Compound & Symmetry & Case & Method & Remark & Result \\
\hline
FrCdI3 (francium cadmium iodide) & C2/m, monoclinic & (001)-oriented surface, 12.2 Å thin film & r2SCAN+D3(BJ)-ATM & - & surface energy 0.11 J/m2 \\
CaLaPTe & R3m, rhombohedral & - & r2SCAN+SOC & doubtful: it includes the strain energy of another functional's geometry & formation energy -1.82 eV/atom \\
Sn2TeS6 & P-31m, trigonal & freestanding sheet, 1L & HSE06+D3 & - & calculated smallest direct gap 2.431 eV \\
TaIr intermetallic & I4_1/amd, tetragonal & (001)-oriented surface, 10.4 Å thin film & PET-OMat-S (machine-learned potential) & - & surface energy 2.63 J/m2 \\